Calculated properties

[r2SCAN meta-GGA] CrRh2(10-10) surface in P6_3/mmc, #194, 9.2 Å thick film (remark: doubtful): net magnetization = 0.1 μB/atom
[r2SCAN meta-GGA] PdCuZnAl, thin film exposing the (110) face, about 11 Å thick, with indium in place of the outermost aluminum: work function = 4.5 eV
[r2SCAN+D3(BJ)-ATM] α-BiSeO3Cl, neutral interstitial selenium, periodic cell with 24 atoms: calculated largest gap near E_F = 2.621 eV, calculated highest occupied to lowest unoccupied eigenvalue gap = 2.621 eV
[r2SCAN meta-GGA] shcherbinaite (V2O5), iron atom occupying a vanadium lattice site, 1 out of 8: unit-cell parameter a = 3.536 angstrom, unit-cell edge length b = 11.51 angstrom, lattice constant c = 4.318 angstrom, average nearest-neighbor distance at the 5-coordinate dopant site = 1.794 angstrom, volume change per atom = -1.464 %